indium zinc oxide (amorphous, 1 In per 3 Zn), Zn atom (bonded to 4 O at 1.88 to 2.02 Å), melt-quench model no. 6, without defects; r2SCAN with semicore states (remark: such values missed their lab check; a learned potential made the glass); quadrupole coupling C_Q of ⁶⁷Zn: 26.7 MHz